{"formula": "Cs3Mn3V4O16", "sg": "P-1", "xc": "r2SCAN+U", "NN V–O separation [Å]": 1.62, "NN Mn–O separation [Å]": 1.90, "NN Cs–O separation [Å]": 2.96}
{"formula": "CaAu4In", "sg": "Cmmm", "xc": "r2SCAN meta-GGA", "Au–Au nearest-neighbor distance [Å]": 2.93, "NN Au–In separation [Å]": 2.93, "NN Ca–Au separation [Å]": 2.98}
{"formula": "V4CrIr", "sg": "Cmmm", "xc": "r2SCAN meta-GGA", "V–V nearest-neighbor distance [Å]": 2.56, "NN V–Cr separation [Å]": 2.57, "NN V–Ir separation [Å]": 2.57}
{"formula": "ordered Zr0.1875Ti0.8125", "sg": "Amm2", "xc": "r2SCAN meta-GGA", "Ti–Ti nearest-neighbor distance [Å]": 2.81, "NN Zr–Ti separation [Å]": 2.89, "Zr–Zr nearest-neighbor distance [Å]": 2.95}
{"formula": "Mo2NiRh", "sg": "Pmmn", "xc": "r2SCAN meta-GGA", "Mo–Mo nearest-neighbor distance [Å]": 2.61, "NN Ni–Rh separation [Å]": 2.65}
{"formula": "La3Mg9Ag2", "sg": "Immm", "xc": "r2SCAN meta-GGA", "NN Mg–Ag separation [Å]": 2.83, "Mg–Mg nearest-neighbor distance [Å]": 2.99, "NN La–Ag separation [Å]": 3.24, "NN La–Mg separation [Å]": 3.41}
{"formula": "C16H20O2S", "sg": "P-1", "xc": "r2SCAN+rVV10", "NN H–O separation [Å]": 0.97, "NN C–H separation [Å]": 1.08, "C–C nearest-neighbor distance [Å]": 1.35, "NN C–O separation [Å]": 1.42, "NN C–S separation [Å]": 1.82}
{"formula": "YCu3Ga2", "sg": "P6_3/mmc", "xc": "r2SCAN meta-GGA", "NN Cu–Ga separation [Å]": 2.39, "Cu–Cu nearest-neighbor distance [Å]": 2.61, "NN Y–Ga separation [Å]": 3.03}
{"formula": "ScRh3C", "sg": "Pm-3m", "xc": "r2SCAN meta-GGA", "NN Rh–C separation [Å]": 2.03, "NN Sc–Rh separation [Å]": 2.88}
{"formula": "CaLaPd2Al4", "sg": "Amm2", "xc": "r2SCAN meta-GGA", "NN Pd–Al separation [Å]": 2.55, "NN Ca–Pd separation [Å]": 2.97, "NN La–Pd separation [Å]": 2.99}
{"formula": "KCoIO6", "sg": "P312", "xc": "r2SCAN meta-GGA", "NN Co–O separation [Å]": 1.87, "NN I–O separation [Å]": 1.89, "NN K–O separation [Å]": 2.73}
{"formula": "Fe5B6", "sg": "Cmmm", "xc": "r2SCAN meta-GGA", "B–B nearest-neighbor distance [Å]": 1.71, "NN Fe–B separation [Å]": 2.11}
{"formula": "HgAu2Te2", "sg": "C2/m", "xc": "r2SCAN+rVV10", "NN Au–Te separation [Å]": 2.61, "NN Hg–Te separation [Å]": 2.74}
{"formula": "NaGdPo2", "sg": "R-3m", "xc": "r2SCAN+rVV10", "NN Gd–Po separation [Å]": 3.19, "NN Na–Po separation [Å]": 3.28}
{"formula": "KCeTeBr2", "sg": "Cmcm", "xc": "r2SCAN+rVV10", "NN Ce–Br separation [Å]": 2.88, "NN Ce–Te separation [Å]": 3.20, "NN K–Br separation [Å]": 3.29}
{"formula": "NdCr4Al8", "sg": "I4/mmm", "xc": "r2SCAN meta-GGA", "Cr–Cr nearest-neighbor distance [Å]": 2.61, "NN Cr–Al separation [Å]": 2.63, "Al–Al nearest-neighbor distance [Å]": 2.72, "NN Nd–Al separation [Å]": 3.19}
{"formula": "BaPd2SnS4", "sg": "I-42m", "xc": "r2SCAN meta-GGA", "NN Pd–S separation [Å]": 2.46, "NN Sn–S separation [Å]": 2.47, "NN Ba–S separation [Å]": 3.19}
{"formula": "Zr6PdAs2", "sg": "P-62m", "xc": "r2SCAN meta-GGA", "NN Zr–Pd separation [Å]": 2.68, "NN Zr–As separation [Å]": 2.85}
{"formula": "Au4AlSn5", "sg": "C2/m", "xc": "r2SCAN meta-GGA", "NN Au–Al separation [Å]": 2.61, "NN Au–Sn separation [Å]": 2.76}
{"formula": "C17H15ClO2", "sg": "P2_1", "xc": "r2SCAN+rVV10", "NN C–H separation [Å]": 1.08, "NN C–O separation [Å]": 1.23, "C–C nearest-neighbor distance [Å]": 1.35, "NN C–Cl separation [Å]": 1.74}
{"formula": "Ba2CrWO6", "sg": "I4/mmm", "xc": "r2SCAN+U", "NN W–O separation [Å]": 1.92, "NN Cr–O separation [Å]": 2.04, "NN Ba–O separation [Å]": 2.82}
{"formula": "Y5Cu", "sg": "P4/mmm", "xc": "r2SCAN meta-GGA", "NN Y–Cu separation [Å]": 3.02, "Y–Y nearest-neighbor distance [Å]": 3.34}
{"formula": "Sr2Zn3Sn", "sg": "Fmmm", "xc": "r2SCAN meta-GGA", "Zn–Zn nearest-neighbor distance [Å]": 2.55, "NN Zn–Sn separation [Å]": 2.71, "NN Sr–Zn separation [Å]": 3.31, "NN Sr–Sn separation [Å]": 3.44}
{"formula": "MgGa6Al3", "sg": "P2_1/m", "xc": "r2SCAN meta-GGA", "Ga–Ga nearest-neighbor distance [Å]": 2.78, "NN Ga–Al separation [Å]": 2.80, "NN Mg–Ga separation [Å]": 2.86}